We ran PBEsol on HSE06 geometries on Ca_Ga–Al_Ga in wurtzite GaN (P6₃mc) (charge 0, spin 1/2, about C1 symmetry, nucleus: Ga with 4 N at 1.93 to 1.95 Å, 3.38 Å from the atom with the most spin) and found that its ⁶⁹Ga quadrupole coupling constant is -2.41 MHz and its integrated spin magnetization in the atom's Voronoi volume is -0.001 electrons. When C on O's site next to Li on Ga's site in beta-Ga2O3 (C2/m) (charge +1, spin 1/2, on the Ga site with 6 O at a mean 2.00 Å and the O site with 4 Ga at a mean 2.01 Å, about Cs symmetry, nucleus: Ga with 3 O at 1.83 to 1.84 Å and 1 C at 2.01 Å, 2.01 Å from the atom with the most spin) is calculated with DFT-HSE06 (remark: this charge is never the stable one), the ⁶⁹Ga quadrupole coupling constant is -24.1 MHz, the quadrupolar asymmetry parameter η_Q is 0.09, the integrated spin magnetization in the atom's Voronoi volume is 0.035 electrons, the spin-up minus spin-down s occupation in the atom's PAW sphere is 0.020 electrons, the l = 1 component of the spin population in the atom's PAW sphere is 0.020 electrons and the N_d↑ − N_d↓ in the atom's PAW sphere is 0.007 electrons.